Formula	Case	Method	Isotropic ¹³C hyperfine coupling constant [MHz]	Dipolar part of the ¹³C hyperfine interaction, (A∥ − A_iso)/2 [MHz]	net spin within the atom's Voronoi cell [electrons]	p-orbital spin population in the atom's PAW sphere [electrons]
4H-silicon carbide	Cu atom occupying a Si lattice site (Cu_Si), 4H polytype, charge -2, spin 1/2, on the hexagonal site of Si, about Cs symmetry, nucleus: C with 4 Si at 1.88 to 1.90 Å, 4.76 Å from the atom with the most spin, mean of 4 alike	HSE06	3.09	0.86	0.007	0.004